{"formula": "gaseous YCl2(OiPr)", "case": "name: dichloro(isopropoxo)yttrium", "xc": "binary-encounter-Bethe (BEB) theory on G0W0 levels//ωB97X-D3(BJ)", "remark": "not checked against measurements", "Maxwellian-averaged ionization rate coefficient at an electron temperature of 2 eV [m³/s]": 4.5e-16, "Maxwellian-averaged ionization rate coefficient at an electron temperature of 3 eV [m³/s]": 4.2e-15, "Maxwellian-averaged ionization rate coefficient at an electron temperature of 5 eV [m³/s]": 2.9e-14, "Maxwellian-averaged ionization rate coefficient at an electron temperature of 10 eV [m³/s]": 1.5e-13}
{"formula": "the reaction Al(acac)I2* → Al(acac)I* + I* on Al-terminated NiAl(100)", "case": "acac: acetylacetonate", "xc": "rev-vdW-DF2", "remark": "this method missed its lab check; the barrier may be too low, as DFT didn't follow the whole path", "activation barrier relative to the adsorbed reactant [eV]": 0.31, "transition-state level on the energy profile, with the gas-phase reactant as zero [eV]": -3.43}
{"formula": "H loss from adsorbed CHCCHCC to give CCCHCC* and H* on the Al/Co termination of CoAl(110) after preadsorption of 4.4 O atoms nm⁻²", "case": "in-plane cell area 0.91 nm²", "xc": "r²SCAN+rVV10//rev-vdW-DF2", "remark": "the same calculation in rev-vdW-DF2 missed its lab check on clean surfaces' barriers; the energy of spin polarization is rev-vdW-DF2's; the layer rearranges into a lower form than its reference; counts from the reactant's rearranged layer; the slab's lower magnetic state isn't used", "activation barrier relative to the adsorbed reactant [eV]": 0.62}
{"formula": "β-Si3N4(0001) with 6.0 NH2 and 6.0 NH per nm²", "case": "N atom (in H5N2Si; bonded to H, N and Si; accepting an H bond from N) of the adsorbed product of the step N-SiH2Cl* + N2H4 → N-SiH2(NHNH2)* + HCl (earlier: SiH2Cl2 binds at N-H and loses Cl as HCl), coverage 0.67 per nm²", "xc": "PBEsol ΔSCF on r²SCAN+rVV10 geometries", "remark": "its lab check passed, but had no case like this; the product may have lower forms", "N 1s BE (vs. E_vac of the adsorbate-free surface, one-point calibration to experiment) [eV]": 403.57, "N 1s binding energy shift relative to the substrate peak [eV]": 3.01}
{"formula": "pristine GaN(10-10)", "case": "O atom (bonded to C; O-C 1.17 Å; one of 3 alike) of intact adsorbed W(CO)6, at a coverage of 1.01/nm²", "xc": "r²SCAN+rVV10", "remark": "at best metastable, as a reacted form is lower", "z coordinate relative to the highest non-hydrogen atom of the slab without adsorbate [Å]": 2.0}
{"formula": "parallel bilayer GaS sliding from the AbbA BccB to the AbbA CaaC configuration", "case": "stacking order: bottom → top, anions: uppercase", "xc": "rev-vdW-DF2", "remark": "not checked against measurements; this method probably binds layers somewhat too strongly", "interlayer adhesion energy [meV/Å^2]": 15.79, "sliding activation barrier Ea [meV per unit cell]": 13.35, "sliding barrier per area ΔE/A [meV/Å^2]": 1.189}
{"formula": "CH₂CCH₂ adsorbed on Si-terminated NiSi₂(111) precovered with 15.6 Ni per nm²", "case": "in-plane cell area 1.15 nm²", "xc": "rev-vdW-DF2", "Bader charge on the adsorbate (net) [e]": -0.48, "ΔWF on adsorption [eV]": -0.17, "highest harmonic vibrational frequency of the adsorbate [1/cm]": 3052}
{"formula": "adsorbed H atom on the (211) surface of Ir precovered with 1.6 CF3C(O)CHC(O)CF3 per nm²", "case": "1.82 nm² cell, hfac: hexafluoroacetylacetonate", "xc": "rev-vdW-DF2", "remark": "this method missed its lab check on clean surfaces", "formation energy E_f with respect to gaseous H₂ [eV]": -0.73}
{"formula": "Al(N(CH₃)₂)_ads + H_ads → Al_ads + HN(CH₃)₂_ads on a RuAl(110) slab with a mixed Al/Ru top layer", "xc": "rev-vdW-DF2", "remark": "this method missed its lab check; the saddle is only one stage's, and another may be higher; DFT didn't follow the whole path", "transition-state energy relative to the separately adsorbed reactants [eV]": 1.27}
{"formula": "Cu(iPr-amd) adsorbed on Al/Cu-terminated η2-CuAl(001) (axes b < c < a)", "case": "iPr-amd: N,N'-diisopropylacetamidinate", "xc": "detailed balance with unit sticking on optB88-vdW//rev-vdW-DF2", "remark": "the same calculation in rev-vdW-DF2 missed its lab check on binding energies", "base-10 logarithm of the desorption rate constant in s⁻¹ at 200 °C": -26.5, "base-10 logarithm of the desorption rate constant in s⁻¹ at 300 °C": -18.5, "base-10 logarithm of the desorption rate constant in s⁻¹ at 400 °C": -12.9}
{"formula": "rutile titanium dioxide", "sg": "P4₂/mnm", "case": "Ta_{Ti}, in the q = +1 charge state", "xc": "r2SCAN", "average net Bader charge of 6 oxygen atoms at a distance of 2.0 Å from the defect centre [e]": -1.20, "average net Bader charge of 2 titanium atoms at a distance of 3.0 Å from the defect centre [e]": 2.34, "average net Bader charge of 6 oxygen atoms at a distance of 3.5 Å from the defect centre [e]": -1.17, "net Bader charge of one oxygen atom located 3.6 Å from the centre of the defect [e]": -1.17, "net Bader charge of one titanium atom located 4.6 Å from the centre of the defect [e]": 2.34, "average net Bader charge of 3 oxygen atoms at a distance of 4.6 Å from the defect centre [e]": -1.16}
{"formula": "the aqueous cleavage of the Si-Ge bond of Si(GeH3)3-GeH3 (a cluster model of SiGe) by HF2⁻ with NH4⁺", "case": "3 further explicit waters, etchant at 1 mol/L, its parts already together, direct path with no adduct", "xc": "r²SCAN-D4/SMD//B3LYP-D4", "remark": "this method missed its lab check; the change with temperature is unreliable; ωB97M-V's barriers for Ge and SiGe are far above those from measured etch rates", "log10(k_Eyring/s⁻¹) per bond at 80 °C with 1 mol/L pre-associated etchant": -5.6}
{"formula": "Hf-O bond breaking by HF(aq) plus H₃O⁺(aq) in HfO₂ modeled as a HfF₃-OHf(OH)₃ cluster", "case": "pathway with the new ligand coordinating to the metal first, 3 additional explicit waters, preformed etchant complex at 1 mol/L", "xc": "PBE0-D3(BJ)/SMD//B3LYP-D4", "remark": "this method missed its lab check; the metal has fewer neighbors than in many solids, so may react far more easily than its film; the metal may hold too few waters; ωB97M-V's barriers on metals are below measured ones; forms with a further bridge, which can be much lower, were left out", "Gibbs free energy barrier at 25 °C (largest rise from the reactants or any preceding minimum) [kJ mol⁻¹]": 48.9, "log10(k_Eyring/s⁻¹) per bond at 25 °C with 1 mol/L pre-associated etchant": 4.2}
{"formula": "clean (0001) surface of ruthenium", "case": "band of the rock of CH3 bonded to N (mixed with the antisymmetric deformation of CH3 bonded to N; the highest in wavenumber of 3 such; 4 modes per cell) at the reacting site after the step Ti(NMe2)4 → Ti(NMe2)3* + NMe2*, in-plane cell area of 1.0 nm²", "xc": "PBEsol", "remark": "such values missed their lab check in r2SCAN+rVV10; the product may have lower forms", "intensity-weighted mean harmonic frequency [1/cm]": 1212}
{"formula": "amorphous In-Ga-Zn oxide (In:Ga:Zn = 2:1:3)", "case": "O atom (bonded to 1 In, 1 Ga and 1 Zn; 3.11 Å from the defect) at interstitial H (charge -1; as a hydroxyl; nearest metals Zn at 2.6 Å, Zn at 2.6 Å, In at 2.6 Å, In at 2.8 Å and In at 2.8 Å)", "xc": "r2SCAN", "remark": "such values missed their lab check; a learned potential made the glass; it may ionize in a larger cell; metals trap two of the electrons, and in HSE06 such forms are almost never as stable as charge +1; includes a lasting rearrangement of the glass", "¹⁷O quadrupole coupling constant (C_Q) [MHz]": 5.16, "electric field gradient asymmetry parameter": 0.29}
{"formula": "antiparallel MgBr₂/GaSe heterobilayer with AbbA CbA stacking (MgBr₂ on top)", "case": "stacking notation starts at the bottom, capitals mark anions, common in-plane lattice imposed on the layers", "xc": "optB86b-vdW", "remark": "not checked against measurements", "ΔV (top vacuum − bottom vacuum) [mV]": 134.3, "rigid-layer shear mode frequency [1/cm]": 14.2, "interlayer breathing mode frequency in the rigid-layer approximation [1/cm]": 28.1}
{"formula": "aqueous reaction Si(NHSiH₃)(NH₂)₂-NH₂ + HF + H₃PO₄ (Si–N cleavage, silicon nitride cluster model)", "case": "reactants plus 3 explicit H2O, preformed etchant complex conc. 1 M, associative mechanism", "xc": "ωB97M-V/SMD//B3LYP-D4", "remark": "this method missed its lab check", "Eel(reactant complex) − Eel(separated reactants) [kJ mol⁻¹]": -82.4, "ΔE‡_el (separated reactants → TS1, Si-O bond formation) [kJ mol⁻¹]": -84.2, "ΔEel (separated reactants → INT1 adduct) [kJ mol⁻¹]": -159.7, "electronic energy of the second transition state relative to the separated reactants, Si-F forms and H transfer [kJ mol⁻¹]": -95.4, "electronic energy of the second intermediate (adduct) relative to the isolated reactants [kJ mol⁻¹]": -167.4, "electronic energy of the third saddle point (H transfer) relative to the separated-reactant limit [kJ mol⁻¹]": -164.9}
{"formula": "ordered Hf₀.₅Zr₀.₅O₂", "sg": "Pc", "case": "nearest-neighbor Sc_{Hf}–Ti_{Hf} pair, polar orthorhombic phase, Hf and Zr in alternate (001) planes, charge 0, spin 1/2, about C1 symmetry, nucleus: O with 1 Sc at 2.16 Å, 1 Ti at 2.16 Å, 1 Zr at 2.28 Å and 2 O at 2.40 to 2.48 Å, with the most spin", "xc": "PBEsol on HSE06 geometries", "remark": "a lower, rearranged state exists", "isotropic hyperfine parameter a for ¹⁷O [MHz]": -26.0, "uniaxial hyperfine constant b of the oxygen-17 nucleus (A∥ = a + 2b) [MHz]": -86.2, "quadrupolar coupling constant χ of oxygen-17 [MHz]": -8.58, "net unpaired spin inside the atomic Voronoi polyhedron [electrons]": 0.583}
{"formula": "CuInP₂S₆-type monolayer of AgInP₂Se₆", "case": "downward dipole, relaxed starting from a polar structure", "xc": "PBEsol", "remark": "the same calculation in r2SCAN+rVV10 missed its lab check; it has no polar well", "upward off-centering of the mobile cation from the layer center [Å]": -0.002}
{"formula": "freestanding anatase (I41/amd) TiO₂ (101) slab with 6 cation layers", "case": "2×1 lateral cell (39 Å²), no adsorbates, 1 substitutional La at Ti sites and 1 H_i, dopants in cation layer 1 from the surface", "xc": "PBEsol on r²SCAN+rVV10 geometries", "remark": "not checked against measurements", "solution energy (taking up hexagonal La2O3 and H2O and giving off rutile TiO2) [eV per La]": 0.007, "dopant-induced shift in the vacuum-level step ΔE_vac (dopant side minus far side) [eV]": -2.18}
{"formula": "clean θ-TaN(0001) slab terminated in Ta", "case": "ordered monolayer of the thiol C18H38S (R-SH → RS* + ½ H2, R = octadecyl), 3.84 molecules/nm², 2 per cell", "xc": "r²SCAN+rVV10 on rev-vdW-DF2 geometries", "remark": "not checked against measurements; the uncoated surface has a lower, rebuilt form", "grafting energy per molecule from the vapour onto the ungrafted surface (favourable when negative) [eV]": -4.73}
{"formula": "F-43m GaP with [Ge_P] = 1.5×10²¹ cm⁻³ (6.25% of P sites)", "case": "periodic charge-neutral doping, pristine r2SCAN lattice constants, SOC not included", "xc": "r2SCAN", "remark": "not checked against measurements", "energy of the L valley above the CBM (undoped) [eV]": 0.186, "change from undoped to doped in the band-edge-referenced energy of the L conduction valley [eV]": 0.008, "Γ-valley energy relative to the conduction band minimum in the undoped host [eV]": 0.485, "Δ(EΓ − Ec) of the Γ conduction valley on doping [eV]": 0.077}
{"formula": "gaseous SnO(OH)2", "case": "name: dihydroxooxotin", "xc": "binary-encounter-Bethe (BEB) theory on G0W0 levels//ωB97X-D3(BJ)", "remark": "not checked against measurements", "Maxwellian-averaged ionization rate coefficient at an electron temperature of 2 eV [m³/s]": 1.8e-16, "Maxwellian-averaged ionization rate coefficient at an electron temperature of 3 eV [m³/s]": 1.6e-15, "Maxwellian-averaged ionization rate coefficient at an electron temperature of 5 eV [m³/s]": 1.1e-14, "Maxwellian-averaged ionization rate coefficient at an electron temperature of 10 eV [m³/s]": 6e-14}
{"formula": "a-In-Zn-O (cation ratio In:Zn = 2:1)", "case": "O atom (bonded to 2 In and 2 Zn; 3.55 Å from the defect) at an O vacancy holding two H (charge +2; as one H on metal and a hydroxyl; the missing O was bonded to 3 In and 1 Zn; nearest metals In at 2.1 Å, In at 2.1 Å, In at 2.6 Å, Zn at 2.9 Å and In at 3.2 Å)", "xc": "r2SCAN", "remark": "such values missed their lab check; a learned potential made the glass", "¹⁷O quadrupole coupling constant (C_Q) [MHz]": 2.57, "electric field gradient asymmetry parameter": 0.52}
{"formula": "bromellite (beryllium oxide)", "case": "V_{O}, total magnetization (μB): 1 for q = +1, 0 for q = 0", "xc": "HSE06", "remark": "such values missed their lab check", "full width at half maximum of the emission band at 0 K for electron capture at charge +1 [eV]": 0.92, "full width at half maximum of the emission band at 0 K for hole capture at charge 0 [eV]": 0.97}
{"formula": "atomic O on the Si-terminated hexagonal MoSi2(10-11) surface", "case": "O coverage 1.4 atoms/nm², lowest-energy site", "xc": "rev-vdW-DF2", "O vib. freq. (fixed host, min. of 3 modes) [1/cm]": 219, "O vib. freq. (fixed host, 2nd highest of 3 modes) [1/cm]": 482, "ν_max(O) (highest of 3 modes, fixed host) [1/cm]": 616}
{"formula": "F/AlN(0001) at θ = 0.75 F per surface Al", "case": "surface Al atom (bonded to 3 N, and to C of the adsorbate; 1.6 Å below the adsorbate-free surface's top heavy atom) beside reacted ZnEt2 (split into C2H5Zn (on F) and C2H5 (on Al)), at a coverage of 1.00/nm²", "xc": "r²SCAN+rVV10", "remark": "the slab has an unscreened polarization field; other products may be lower", "minimum bond distance r_min(Al–N) [Å]": 1.93, "largest bond length d(Al–N) [Å]": 1.94, "Al(surface)-C(adsorbate) bond distance [Å]": 1.99}
{"formula": "fifth transition state in the aqueous cleavage of the Ge-N bond of GeF3-NHGe(OH)3 (a cluster model of the oxidised surface of a nitride of Ge) by water", "case": "3 further explicit waters, in pure water, associative path; at this point: Ge-N breaks", "xc": "B3LYP-D4/C-PCM", "Ge–N(leaving group) distance [Å]": 3.336, "magnitude of the unstable-mode frequency [1/cm]": 56}
{"formula": "H₃PO₄ + Zr(OH)₃(OSiF₃) → SiF₃(OP(O)(OH)₂) + Zr(OH)₄ in water", "case": "pure water as a continuum only, non-dissociated solutes at 1 mol/L", "xc": "ωB97M-V/C-PCM//B3LYP-D4", "remark": "checked against only a few measurements", "ΔG at 25 °C [kJ mol⁻¹]": 47.4}
{"formula": "amorphous Al₂O₃ film on amorphous SiO₂", "case": "Al atom (bonded to 1 H at 1.68 Å and 4 O at 1.78 to 1.96 Å; bonded to the added H; 1.6 Å into the amorphous Al2O3 from the interface) at interstitial H (charge -1; 2.2 Å into the amorphous Al2O3 from the interface) in a stack", "xc": "HSE06", "remark": "one small model of the interface; includes a wider rearrangement of the stack", "ground-state intrinsic atomic orbital (IAO) charge on the aluminum atom [e]": 1.22}
{"formula": "OsAl", "sg": "Pm-3m", "case": "Cd_{Os}, chemical-potential range limited by precipitation of the pure elements or by vacancies forming spontaneously, without other compounds as competing phases", "xc": "PBEsol on r²SCAN geometries", "remark": "not checked against measurements", "Cd impurity formation energy in the Os-rich limit, referenced to bulk Cd [eV]": 0.97, "Cd impurity formation energy in the Al-rich limit, referenced to bulk Cd [eV]": 0.26}
{"formula": "GaAs", "sg": "F-43m", "case": "Mg on Ga's site at the Ga core of the Frank partial of vacancy type, Burgers vector 1/3⟨111⟩, line along ⟨110⟩, fault plane (111), lowest core structure found, one defect per 16.0 Å of line", "xc": "HSE06 on r²SCAN geometries", "remark": "the same calculation in r2SCAN missed its lab check in Si; includes the potential of a charged line, which depends on the cell", "defect–dislocation interaction energy, attraction counted as positive, Fermi energy 0.1 eV above the valence band edge [eV]": 1.09, "defect–dislocation interaction energy, attraction counted as positive, Fermi energy 1.22 eV above the valence band edge [eV]": 0.68}